{"compound": "(112̄0)-oriented W₂CSi surface", "space_group": "P6̄m2", "system": "8.9 Å thick layer", "method": "DFT-PBEsol", "nearest-neighbor distance averaged over all atoms [Å]": 2.206, "film thickness measured between the outermost atomic centers [Å]": 7.655, "shortest interatomic distance [Å]": 1.993}
{"compound": "V", "space_group": "Im-3m", "system": "(311) surface, 5.9 Å film", "method": "DFT-PBE", "nearest-neighbor distance averaged over all atoms [Å]": 2.413, "film thickness measured between the outermost atomic centers [Å]": 4.778, "shortest interatomic distance [Å]": 2.270}
{"compound": "(010)-oriented SnGeN₂ surface", "space_group": "Ima2", "system": "3.8 Å thick layer", "method": "DFT-PBEsol", "nearest-neighbor distance averaged over all atoms [Å]": 1.881, "film thickness measured between the outermost atomic centers [Å]": 2.222, "shortest interatomic distance [Å]": 1.750}
{"compound": "MnGa", "space_group": "P213", "system": "(001) surface, 4.7 Å film", "method": "DFT-PBEsol", "nearest-neighbor distance averaged over all atoms [Å]": 2.454, "film thickness measured between the outermost atomic centers [Å]": 3.176, "shortest interatomic distance [Å]": 2.454}
{"compound": "(010)-oriented Sr₂HfZrN₄ surface", "space_group": "C2/m", "system": "6.7 Å thick layer", "method": "DFT-PBEsol", "nearest-neighbor distance averaged over all atoms [Å]": 2.168, "film thickness measured between the outermost atomic centers [Å]": 5.537, "shortest interatomic distance [Å]": 2.019}
{"compound": "Sb₄Te₅Se", "system": "isolated sheet", "method": "DFT-PBEsol", "nearest-neighbor distance averaged over all atoms [Å]": 2.857, "thickness between the outermost atoms [Å]": 6.498, "lattice parameter a [Å]": 4.187, "cell parameter along the b axis [Å]": 10.15, "mean Se–neighbor distance (3 nearest neighbors) [Å]": 2.866, "mean Te–neighbor distance (3 nearest neighbors) [Å]": 2.980}
{"compound": "(110)-oriented Hf₂CN surface", "space_group": "P4/mmm", "system": "9.1 Å thick layer", "method": "DFT-PBEsol", "nearest-neighbor distance averaged over all atoms [Å]": 2.201, "film thickness measured between the outermost atomic centers [Å]": 6.971, "shortest interatomic distance [Å]": 2.109}
{"compound": "(100)-oriented SiO₂ surface", "space_group": "I4₁/amd", "system": "3.5 Å thick layer", "method": "DFT-PBE", "nearest-neighbor distance averaged over all atoms [Å]": 1.693, "film thickness measured between the outermost atomic centers [Å]": 2.260, "shortest interatomic distance [Å]": 1.675}
{"compound": "InGaO3", "space_group": "R-3", "system": "(0001) surface, 14.3 Å film", "method": "DFT-PBE", "nearest-neighbor distance averaged over all atoms [Å]": 2.011, "film thickness measured between the outermost atomic centers [Å]": 12.23, "shortest interatomic distance [Å]": 1.942}
{"compound": "WAsBr", "space_group": "P63mc", "system": "sheet, 1 layer", "method": "r2SCAN+D3(BJ)", "nearest-neighbor distance averaged over all atoms [Å]": 2.580, "thickness between the outermost atoms [Å]": 3.536, "lattice parameter a [Å]": 3.275}
{"compound": "SnPtS₄", "space_group": "P2/m", "system": "isolated sheet, 1L", "method": "PBE+D3(BJ)", "nearest-neighbor distance averaged over all atoms [Å]": 2.428, "thickness between the outermost atoms [Å]": 2.827, "lattice parameter a [Å]": 3.603, "cell parameter along the b axis [Å]": 6.224}
{"compound": "NiSi", "system": "(010) thin film, thickness of about 10 Å, with substitution of the outermost Ni by Pd", "method": "DFT-PBEsol", "nearest-neighbor distance averaged over all atoms [Å]": 2.330, "thickness between the outermost atoms [Å]": 8.310, "substituent–host nearest-neighbor distance in the film [Å]": 2.333}
{"compound": "HfTe₂", "space_group": "P3̄m1", "system": "isolated sheet, 4L", "method": "PBE+D3(BJ)", "nearest-neighbor distance averaged over all atoms [Å]": 2.872, "thickness between the outermost atoms [Å]": 23.42, "average interlayer spacing [Å]": 6.607}
{"compound": "(112̄0)-oriented PbSiC₂ surface", "space_group": "R3m", "system": "3.4 Å thick layer", "method": "DFT-PBE", "nearest-neighbor distance averaged over all atoms [Å]": 1.884, "film thickness measured between the outermost atomic centers [Å]": 1.887, "shortest interatomic distance [Å]": 1.764}
{"compound": "(101̄0)-oriented MnBi surface", "space_group": "P6₃/mmc", "system": "3.7 Å thick layer", "method": "DFT-PBEsol", "nearest-neighbor distance averaged over all atoms [Å]": 2.751, "film thickness measured between the outermost atomic centers [Å]": 2.135, "shortest interatomic distance [Å]": 2.751}
{"compound": "Ni3In2Sb2", "space_group": "C2/m", "system": "(001) surface, 10.3 Å film", "method": "DFT-PBE", "nearest-neighbor distance averaged over all atoms [Å]": 2.572, "film thickness measured between the outermost atomic centers [Å]": 8.509, "shortest interatomic distance [Å]": 2.509}
{"compound": "(001)-oriented Ni₂PAsS₂ surface", "space_group": "P2₁", "system": "16.9 Å thick layer", "method": "DFT-PBE", "nearest-neighbor distance averaged over all atoms [Å]": 2.250, "film thickness measured between the outermost atomic centers [Å]": 15.53, "shortest interatomic distance [Å]": 2.142}
{"compound": "(100)-oriented ε-Cu₃Sn surface", "space_group": "Pmmn", "system": "6.4 Å thick layer", "method": "DFT-PBEsol", "nearest-neighbor distance averaged over all atoms [Å]": 2.610, "film thickness measured between the outermost atomic centers [Å]": 4.769, "shortest interatomic distance [Å]": 2.528}
{"compound": "(001)-oriented cubic TiS₂ surface", "system": "7.2 Å thick layer", "method": "DFT-PBE", "nearest-neighbor distance averaged over all atoms [Å]": 2.352, "film thickness measured between the outermost atomic centers [Å]": 5.337, "shortest interatomic distance [Å]": 2.313}
{"compound": "(111)-oriented fluorite CdF₂ surface", "system": "12.7 Å thick layer", "method": "DFT-PBE", "nearest-neighbor distance averaged over all atoms [Å]": 2.374, "film thickness measured between the outermost atomic centers [Å]": 11.10, "shortest interatomic distance [Å]": 2.373}
{"compound": "(010)-oriented MgZn₂O₃ surface", "space_group": "Imm2", "system": "14.5 Å thick layer", "method": "DFT-r2SCAN", "nearest-neighbor distance averaged over all atoms [Å]": 1.938, "film thickness measured between the outermost atomic centers [Å]": 12.81, "shortest interatomic distance [Å]": 1.855}
{"compound": "(112̄0)-oriented Ge₂SiC surface", "space_group": "P3m1", "system": "7.2 Å thick layer", "method": "DFT-PBE", "nearest-neighbor distance averaged over all atoms [Å]": 2.073, "film thickness measured between the outermost atomic centers [Å]": 6.696, "shortest interatomic distance [Å]": 1.911}
{"compound": "(110)-oriented Mg₂CdZnO₄ surface", "space_group": "P4mm", "system": "8.8 Å thick layer", "method": "DFT-PBEsol", "nearest-neighbor distance averaged over all atoms [Å]": 2.097, "film thickness measured between the outermost atomic centers [Å]": 7.081, "shortest interatomic distance [Å]": 2.024}
{"compound": "(0001)-oriented corundum-type In₂O₃ surface", "space_group": "R3̄c", "system": "9.7 Å thick layer", "method": "DFT-PBEsol", "nearest-neighbor distance averaged over all atoms [Å]": 2.083, "film thickness measured between the outermost atomic centers [Å]": 7.375, "shortest interatomic distance [Å]": 1.994}